Calculated properties

orthorhombic BeCd₈Te₉ [C222, No. 21] / a fit to the RPA's screening (on r2SCAN's bands) / inverse range of the dielectric screening: 1.18 Å⁻¹
NaLaTi2O6 [Cmcm] / a fit to the RPA's screening (on r2SCAN's bands) / inverse range of the dielectric screening: 1.40 Å⁻¹
triclinic BiO₆Y₃ [P1̄, No. 2] / a fit to the RPA's screening (on r2SCAN's bands) / inverse range of the dielectric screening: 1.35 Å⁻¹
rhombohedral B₂F₁₄NiZn₂ [R3̄, No. 148] / a fit to the RPA's screening (on r2SCAN's bands) / inverse range of the dielectric screening: 1.37 Å⁻¹
CaHg2Cd3F12 [Pmm2] / a fit to the RPA's screening (on r2SCAN's bands) / inverse range of the dielectric screening: 1.44 Å⁻¹
rhombohedral ordered ZnGa₀.₇₅Al₁.₂₅O₄ [R32, No. 155] / a fit to the RPA's screening (on r2SCAN's bands) / inverse range of the dielectric screening: 1.44 Å⁻¹
γ-Ge₃N₄ [Fd3̄m, No. 227] / a fit to the RPA's screening (on r2SCAN's bands) / inverse range of the dielectric screening: 1.49 Å⁻¹
trigonal FGa₂LuMgSe₆Sr [P312, No. 149] / a fit to the RPA's screening (on r2SCAN's bands) / inverse range of the dielectric screening: 1.20 Å⁻¹
luzonite-type In₀.₂₅Ga₀.₇₅P / a fit to the RPA's screening (on r2SCAN's bands) / inverse range of the dielectric screening: 1.23 Å⁻¹
monoclinic Cu2GeS3 [Cc] / a fit to the RPA's screening (on r2SCAN's bands) / inverse range of the dielectric screening: 1.28 Å⁻¹
rhombohedral AsCa₂LiTe₂Zn [R3m, No. 160] / a fit to the RPA's screening (on r2SCAN's bands) / inverse range of the dielectric screening: 1.18 Å⁻¹
orthorhombic Al₅N₃O₃ [Pmm2, No. 25] / a fit to the RPA's screening (on r2SCAN's bands) / inverse range of the dielectric screening: 1.36 Å⁻¹
monoclinic As₂O₅ [C2/c, No. 15] / a fit to the RPA's screening (on r2SCAN's bands) / inverse range of the dielectric screening: 1.43 Å⁻¹
tetragonal ordered Hg₀.₇₅Zn₀.₂₅S [I4̄2m, No. 121] / a fit to the RPA's screening (on r2SCAN's bands) / inverse range of the dielectric screening: 1.21 Å⁻¹
orthorhombic BaHf₄Lu₂S₁₂ [Cmcm, No. 63] / a fit to the RPA's screening (on r2SCAN's bands) / inverse range of the dielectric screening: 1.25 Å⁻¹
tetragonal Al₂S₄Te [I4/m, No. 87] / a fit to the RPA's screening (on r2SCAN's bands) / inverse range of the dielectric screening: 1.20 Å⁻¹